We ran DFT-LDA on a two-dimensional (2D) nanosheet of iron selenide (P4/nmm) (4-layer) (remark: doubtful) and found that its density of states within about 0.2 eV of the Fermi level is 0.741 states/eV per atom.